{"formula": "trigonal TaMoCN", "sg": "P3m1, #156", "case": "(112̄0) slab, slab thickness = 5.9 Å", "xc": "r2SCAN+SOC", "remark": "doubtful: it includes the strain energy of another functional's geometry", "surface energy per unit area [J/m²]": 2.55}
{"formula": "tetragonal NaCuSe", "sg": "P4/nmm, #129", "case": "(100) slab, slab thickness = 10.1 Å", "xc": "DFT (PBEsol)", "EA [eV]": 3.44}